| Formula | Method | Remark | Result |
|---|---|---|---|
| CaO2H2(0001) [P-3m1] deposited on MgO(100) [Fm-3m] | r²SCAN+rVV10 | - | work of separation 0.715 J/m²; shortest distance across 1.61 Å; interface dipole -1.27 eV |
| P31c Ge3N4(10-10) on I-42d CuGaS2(101) | r²SCAN+rVV10 | - | work of separation 1.36 J/m²; shortest distance across 1.87 Å; interface dipole -0.537 eV |
| TiO2(112) [I41/amd] deposited on Bi2Al4O9(010) [Pbam] | r²SCAN+rVV10 | - | work of separation 0.213 J/m²; shortest distance across 2.08 Å; interface dipole 0.935 eV |
| KCl(100) [Fm-3m] deposited on AgAlTe2(110) [I-42d] | r²SCAN+rVV10 | - | work of separation 0.221 J/m²; shortest distance across 2.23 Å; interface dipole -1.05 eV |
| Ti2AlN(10-10) [P63/mmc] deposited on SnO2(101) [P42/mnm], lattice match 3 | r²SCAN+rVV10 | this method failed a lab check: work of separation | work of separation 2.68 J/m² |
| NaBr(100) [Fm-3m] deposited on CaMg2N2(0001) [P-3m1] | r²SCAN+rVV10 | - | work of separation 0.285 J/m²; shortest distance across 2.90 Å; interface dipole -0.180 eV |
| ZrO2(11-1) [P21/c] deposited on CaBr2(100) [Pnnm] | r²SCAN+rVV10 | - | work of separation 0.595 J/m²; shortest distance across 2.25 Å; interface dipole -1.75 eV |
| AgMg(110) on Nb-ended Nb2AlC(0001) (211 MAX structure) | r²SCAN+rVV10 | - | work of separation 3.31 J/m²; work of adhesion (at most twice the metal's surface energy) 2.18 J/m²; contact angle 0 degrees; spacing 2.46 Å |